ordered Sn0.5Ge3.5C [I-4m2], +0.75% uniaxial strain parallel to [100] by GGA-PBEsol => theoretical band-gap energy 0.00 eV